{"formula": "cubic Y2O3", "sg": "Ia-3", "case": "Al on Y's site, charge +1, spin 1/2, on the Y site with 6 O at a mean 2.28 Å, about C1 symmetry, nucleus: Y with 6 O at 2.23 to 2.39 Å, 2.23 Å from the atom with the most spin", "xc": "PBEsol on HSE06 geometries", "remark": "the isotropic part lacks core polarization", "isotropic part of the ⁸⁹Y hyperfine tensor [MHz]": 7.34, "axial component b of the ⁸⁹Y hyperfine tensor (where A∥ = a + 2b) [MHz]": 0.18}
{"formula": "HfZrO4", "sg": "Pc, monoclinic", "case": "pair made of Zr-site La and Zr-site Y, polar orthorhombic phase, Hf and Zr in alternate (001) planes, charge -1, spin 1/2, about C1 symmetry, nucleus: Y with 8 O at 2.14 to 2.92 Å, part of the defect, 2.23 Å from the atom with the most spin", "xc": "r2SCAN on HSE06 geometries", "remark": "this charge is never the stable one; the isotropic part lacks core polarization", "isotropic part of the ⁸⁹Y hyperfine tensor [MHz]": 6.60, "axial component b of the ⁸⁹Y hyperfine tensor (where A∥ = a + 2b) [MHz]": -0.50}